crystal, space group, case, method, remark, surface energy [J m-2]
Sc2TaCO2, P63/mmc, (0001) surface, r²SCAN, -, 1.31
Hf2Zr6N, #164, (10-11) face, r²SCAN, -, 1.97
Pt3AgSn6, #139, (110) face, r²SCAN, -, 0.61
Sc2Hf4Re9Al3, #166, (11-29) face, r²SCAN, -, 2.78
Sr6ZrO8, #225, (311) face, r²SCAN, may be polar, 1.19
CaNd3Ru4O12, Pm, (121) surface, r²SCAN, -, 1.49
LiPb3SiSe4Br3, P3m1, (02-21) surface, r²SCAN, -, 0.14
Ni2In2Sn, #156, "(10-12) face, non-spin-polarized", r²SCAN, -, 0.91
AgAu2Al6, #164, (01-12) face, r²SCAN, -, 1.25
Ni4GaP, #26, "(011) face, non-spin-polarized", r²SCAN, -, 1.67
Zr3Ir4, #148, (11-20) face, r²SCAN, -, 1.98
Ni2TaSi, #194, "(11-21) face, non-spin-polarized", GGA-PBEsol, -, 2.79